DFT results

Within r2SCAN+rVV10, the reaction [C6H5N]H* + Hf(NMe2)4 → [C6H5N]Hf(NMe2)3* + HNMe2 (Hf(NMe2)4 = tetrakis(dimethylamido)hafnium) at a full inhibitor layer of aniline (bound by aniline → C6H6N* + ½ H2; 1.9 per nm²) on bare (0001) face of ruthenium (surface cell area 1.57 nm²) (remark: not checked against measurements) is found to have an apparent barrier (transition state vs. separated reactants) of -0.54 eV, an activation barrier from the adsorbed state of 0.61 eV, an energy of the adsorbed products relative to the separated reactants of -1.61 eV and an overall reaction energy, separated reactants to separated products of -1.02 eV. The reaction Mo(CO)6 → Mo(CO)5* + CO* at a full inhibitor layer of butyltrihydroxysilane (bound by Si(nBu)(OH)3 → SiC4H11O3* + ½ H2; 5.4 per nm²) on bare (110) face of tungsten (surface cell area 1.48 nm²) was studied in rev-vdW-DF2//r2SCAN+rVV10 (remark: not checked against measurements; a structure isn't fully relaxed; from a constrained structure, not a true saddle; the inhibitors move aside, over an unknown barrier), where its apparent barrier (transition state vs. separated reactants) equals 8.03 eV, its activation barrier from the adsorbed state equals 8.38 eV and its shift of the transition-state energy by the inhibitor, inhibited less uninhibited surface, each at its best site equals 12.87 eV. The reaction [C5H9O2]* + Mo(CO)6 → [C5H9O2]Mo(CO)5* + CO at a full inhibitor layer of pivalic acid (bound by tBuCOOH + NH2* → C5H9O2* + NH3; 3.4 per nm²) on amorphous Si₃N₄ with surface densities of 4.3 NH₂ and 4.3 NH per nm² (surface cell area 1.16 nm²) was studied in ωB97M-V//r2SCAN+rVV10 (remark: not checked against measurements; from a constrained structure, not a true saddle; its edge-sharing tetrahedra may be unusually reactive; one patch of a glass that a learned potential made; the slab has a lower form), where its apparent barrier (transition state vs. separated reactants) equals 1.14 eV and its activation barrier from the adsorbed state equals 1.56 eV. The reaction O-H* + RuCp2 → O-Ru(C5H5)* + CpH (RuCp2 = bis(cyclopentadienyl)ruthenium) at a full inhibitor layer of (dimethylamino)trimethylsilane (bound by SiMe3(NMe2) + H* → SiC3H9* + C2H7N; 2.8 per nm²), less one molecule per cell, on non-crystalline SiO₂ with 4.1 surface OH groups per square nanometer (surface cell area 1.45 nm²) was studied in r2SCAN+rVV10 (remark: not checked against measurements; one patch of a glass that a learned potential made; the slab has a lower form), where its apparent barrier (transition state vs. separated reactants) equals 1.50 eV, its activation barrier from the adsorbed state equals 2.20 eV, its shift of the transition-state energy by the inhibitor, inhibited less uninhibited surface, each at its best site equals 0.92 eV, its energy of the adsorbed products relative to the separated reactants equals 0.49 eV and its overall reaction energy, separated reactants to separated products equals 2.04 eV. The reaction [C6H17N2Si]* + Mo(PhEt)2 → [C6H17N2Si]Mo(PhEt)* + PhEt (Mo(PhEt)2 = bis(ethylbenzene)molybdenum) at a full inhibitor layer of bis(dimethylamino)dimethylsilane (bound by SiMe2(NMe2)2 → SiC6H17N2* + ½ H2; 2.0 per nm²) on bare (110) face of molybdenum (surface cell area 1.54 nm²) was studied in rev-vdW-DF2//r2SCAN+rVV10 (remark: not checked against measurements; a structure isn't fully relaxed; an unconfirmed saddle), where its apparent barrier (transition state vs. separated reactants) equals 1.83 eV. The reaction O-H* + Hf(OtBu)4 → O-Hf(OtBu)3* + tBuOH (Hf(OtBu)4 = tetrakis(tert-butoxo)hafnium) at a full inhibitor layer of bis(dimethylamino)dimethylsilane (bound by SiMe2(NMe2)2 + H* → SiC4H12N* + C2H7N; 1.7 per nm²), less one molecule per cell, on non-crystalline HfO₂ with 6.7 surface OH groups per square nanometer (surface cell area 1.19 nm²) was studied in ωB97M-V//r2SCAN+rVV10 (remark: not checked against measurements; one patch of a glass that a learned potential made), where its apparent barrier (transition state vs. separated reactants) equals -1.16 eV, its shift of the transition-state energy by the inhibitor, inhibited less uninhibited surface, each at its best site equals 0.96 eV, its energy of the adsorbed products relative to the separated reactants equals -1.67 eV and its overall reaction energy, separated reactants to separated products equals -1.19 eV. The reaction O-H* + butanal → O-(butanal·H)* on non-crystalline Al₂O₃ with 7.2 surface OH groups per square nanometer (surface cell area 1.11 nm²) was studied in optB88-vdW//r2SCAN+rVV10 (remark: r2SCAN+rVV10 missed its lab check on barriers; one patch of a glass that a learned potential made; other bonds change too; the slab has a lower form), where its apparent barrier (transition state vs. separated reactants) equals -0.15 eV. Within RPBE//r2SCAN+rVV10, the reaction SiPh(OMe)3 → C9H13O3Si* + H* (by C-H scission, with the H going to the surface's N; SiPh(OMe)3 = trimethoxy(phenyl)silane) on clean (100) surface of TiN (surface cell area 1.16 nm²) (remark: r2SCAN+rVV10 missed its lab check on barriers) is found to have an apparent barrier (transition state vs. separated reactants) of 1.97 eV.